First-principles data

compound, symmetry, system, theory, remark, result
isolated neutral Ar–Co atom pair, -, "lowest electronic state found, unrestricted calculation", scalar-relativistic Hartree-Fock, unlike r2SCAN's, net number of unpaired spins (1.4 Å apart) 3; net number of unpaired spins (1.5 Å apart) 3; net number of unpaired spins (1.6 Å apart) 3; net number of unpaired spins (1.8 Å apart) 3
"Nb at the Mo/TiN coincidence phase boundary, (110) plane of Mo against the N-terminated (111) plane of TiN", -, "lowest-energy site, one solute atom per 0.98 nm², 14:13 surface unit cell match, twist angle 0.8°, TiN strain 0.2% and -2.7%", r2SCAN, "an idealized interface, with no sites tried inside the TiN", shortest Nb-N distance from the solute 2.10 Å; shortest Nb-Mo distance from the solute 2.68 Å; Bader charge of the Nb solute 1.32 e; Voronoi volume of the Nb solute 13.7 Å³
(0001) face of beta-Si₃N₄ bearing 6.0 NH₂ and 6.0 NH species per square nanometre, -, "surface N atom (bonded to H and Si, and to Hf of the adsorbate; accepting an H bond from N; 0.1 Å above the adsorbate-free surface's top heavy atom) beside the adsorbed product of the step N-Hf(NEtMe)3* + NH3 → N-Hf(NH2)(NEtMe)2* + HNEtMe (earlier: Hf(NEtMe)4 binds at N-H and loses NEtMe as HNEtMe), θ = 0.67 nm⁻²", r²SCAN ΔSCF on r²SCAN+rVV10 geometries, "its lab check passed, but had no case like this; the product may have lower forms", "core-level N 1s binding energy (from the vacuum level of the adsorbate-free surface, calibrated to one measured line) 400.28 eV; core-level N 1s binding-energy shift (relative to the substrate's own line) -0.14 eV; initial-state part of the N 1s shift (relative to the substrate's own line) -0.21 eV; final-state (screening) part of the N 1s shift (relative to the substrate's own line) 0.07 eV"
zincite (zinc oxide), -, "Li–Al complex (Li_{Zn}–Al_{Zn}), charge 0, atom: O with 1 Al at 1.76 Å, 2 Zn at 1.99 Å and 1 Li at 2.10 Å, 1.8 Å from the defect", PBEsol ΔSCF on r²SCAN geometries, such values missed their lab check, core-level O 1s binding-energy shift (relative to the perfect crystal) 0.09 eV
monoclinic IGZO (InGaZnO₄), "P2/m, no. 10", "Li on the Zn site, cation-ordered structure, lowest-energy configuration for each charge state", HSE06, the supercell may bias an open shell's anisotropy; not checked against measurements, "lowest principal value of the elastic dipole (positive if it expands the crystal) (charge +1, Fermi level at the valence band top) -0.2 eV; middle principal value of the elastic dipole (positive if it expands the crystal) (charge +1, Fermi level at the valence band top) 2.0 eV; highest principal value of the elastic dipole (positive if it expands the crystal) (charge +1, Fermi level at the valence band top) 4.9 eV"
wurtzite GaN, P63mc, "interstitial Ni, charge +1, spin 1/2, about Cs symmetry, nucleus: Ga with 4 N at 1.89 to 2.05 Å and 1 Ni at 2.42 Å, 2.42 Å from the atom with the most spin", PBEsol on HSE06 geometries, -, quadrupole coupling eQVzz/h of ⁶⁹Ga -26.5 MHz; net spin on the atom (in its Voronoi cell) -0.002 electrons
half-monolayer (2×1) phase of O in triply coordinated sites on Mo(110), -, "Hf atom (bonded to 12 C) of intact adsorbed HfCp2Me2, θ = 0.89 nm⁻²", r²SCAN ΔSCF on r²SCAN+rVV10 geometries, "not checked against measurements; at best metastable, as a reacted form is lower; less sure for a transition metal in a compound", "core-level Hf 4f7/2 binding-energy shift (relative to Hf bonded to 12 C in gaseous HfCp2Me2, after adding the adsorbate-free surface's work function) 0.05 eV; initial-state part of the Hf 4f7/2 shift (relative to Hf bonded to 12 C in gaseous HfCp2Me2, after adding the adsorbate-free surface's work function) 2.38 eV; final-state (screening) part of the Hf 4f7/2 shift (relative to Hf bonded to 12 C in gaseous HfCp2Me2, after adding the adsorbate-free surface's work function) -2.33 eV"
amorphous phase of In-Ga-Zn-O with 1:1:2 cation stoichiometry, -, "O atom (bonded to 1 In, 1 Ga and 2 Zn; 3.74 Å from the defect) at an O vacancy (charge 0; the missing O was bonded to 1 In and 2 Zn; nearest metals In at 1.8 Å, Zn at 1.8 Å, Zn at 2.2 Å, Zn at 2.8 Å and In at 3.4 Å)", r2SCAN, not checked against measurements; a learned potential made the glass; with the core hole its sign may differ, initial-state O 1s binding-energy shift (relative to its element's mean in the defect-free film) -0.23 eV; initial-state O 1s binding-energy shift (relative to the same atom without the defect) -0.30 eV
(100) surface of HfF₄ with one extra HfF₄ unit, -, "ligand transfer F* + Si(CH3)4 → CH3* + SiF(CH3)3, which hands CH3 to the added Hf atom (originally bonded to 6 F), 1.52 nm^2 surface supercell", ωB97M-V//r²SCAN+rVV10, not checked against measurements, "adsorption energy before reaction (negative if bound) -0.43 eV; reaction energy (from the separated reactants to the separated products) 0.72 eV; reaction energy (from the separated reactants to the adsorbed products, before desorption) -0.32 eV; desorption energy of the gaseous product 1.04 eV"
monoclinic scandium aluminum nitride (ScAl₇N₈), "Cm, no. 8", "Ru on the Al site, ordered compound, not a random alloy, Wyckoff site 2a, 4 × N at d_avg = 1.91 Å", r2SCAN, the spin is unsure, "local moment on the Ru atom (charge +3, in its PAW sphere) 1.13 μB; local moment on the Ru atom (charge +2, in its PAW sphere) 0.66 μB; local moment on the Ru atom (charge 0, in its PAW sphere) 0.67 μB; local moment on the Ru atom (charge -2, in its PAW sphere) 2.15 μB; local moment on the Ru atom (charge -3, in its PAW sphere) 1.44 μB"
OH-terminated α-cristobalite SiO₂(101) bearing 4.9 single Si–OH groups per square nanometer, -, "surface O atom (bonded to H and Si, and to Ta of the adsorbate; level with the adsorbate-free surface's top heavy atom) beside the adsorbed product of the step O-TaCl4* + BEt3 → O-TaEtCl3* + BEt2Cl (earlier: TaCl5 binds at O-H and loses Cl as HCl), θ = 0.61 nm⁻²", r²SCAN+rVV10, the product may have lower forms, bond length O-H 0.96 Å; bond length O-Si 1.66 Å; bond length O-Ta (to the adsorbate) 2.58 Å
one Cl atom on free-standing monovacancy (V_C) graphene, -, -, transition-state theory on RPBE-D3(0) on r²SCAN+rVV10 geometries, "not checked against measurements; the atom probably desorbs more easily than it passes; rough, by a factor of ten or more; no tunnelling", "log10 of the rate of crossing the barrier through the sheet in s⁻¹ (from where it lands, 25 °C) -66.0; log10 of the rate of crossing the barrier through the sheet in s⁻¹ (from where it lands, 400 °C) -22.4"